First-principles data

- C substituting for O near the a-HfO2/a-In3GaZn2O8 interface, 0.5 Å into the amorphous In3GaZn2O8 from interface 1: TASK (remark: one site in one model; a metastable level in HSE06; the glass itself may hold the carrier; the same calculation in HSE06 missed its lab check) Fermi level above the amorphous In3GaZn2O8 VBM at which charge states -1 and -2 have equal formation energy 2.06 eV